First-principles data

Within HSE06@PBE, Ag$_2$PbSbI (P3m1) (constrained to the Ag$_2$PbAsI lattice) is found to have a calculated minimum vertical band gap of 1.194 eV.

A 2D sheet of germanium was studied in PET-MAD-S 1.6 (machine-learned potential), where its lowest zone-center optical phonon frequency (negative if imaginary) equals -109.5 cm^-1.

MgAg$_2$ (Immm) (-2.25% strain along [001], no Poisson relaxation) was studied in r²SCAN, where its calculated energy gap equals 0.00 eV.

Ga$_5$Al$_3$Se$_8$ (P3m1) (ε$_{biax}$ = -1% in the (0001) plane) was studied in r2SCAN+rVV10, where its calculated minimum vertical band gap equals 2.017 eV.

Within PBE, TiCoNi3Si10 (R3m) is found to have a cell volume per atom of 13.9 A^3/atom.

Within MACE-MPA-0 (machine-learned potential), In$_6$AlP$_7$ (I$\bar{4}$m2) is found to have an enthalpy of formation of -0.28 eV per atom.

NaNb$_4$O$_5$F (P4/mmm) (ε$_{biax}$ = +1% in the (001) plane) was studied in r²SCAN, where its cell volume per atom equals 13.1 A^3/atom.

sodium iron arsenide (P4/nmm) (under uniaxial strain of -1% in the [001] direction) was studied in revPBE (remark: doubtful), where its DOS within ~0.2 eV of E$_F$ equals 0.507 states/eV per atom.

Within PET-OMat-S (machine-learned potential), Rb$_2$AgInBr$_6$ (Fm$\bar{3}$m) (under biaxial strain of +2.4% in the (001) plane, other dimensions fixed) is found to have an energy relative to the unstrained structure of 5.397 meV/atom and a mean biaxial stress (tension positive) of 0.875 GPa.

Within PBEsol, SnGe$_2$Si$_2$ (Cm) (ε$_{biax}$ = +0.5% in the (001) plane) is found to have a cell volume per atom of 23.9 A^3/atom.

rocksalt rubidium fluoride (ε$_{biax}$ = -2% in the (110) plane) was studied in PBE+D4, where its energy relative to the unstrained structure equals 2.941 meV/atom and its mean biaxial stress (tension positive) equals -1.033 GPa.

Within PET-OMAD-S (machine-learned potential), SnC2Si9 (P3) is found to have a cell volume per atom of 17.0 A^3/atom.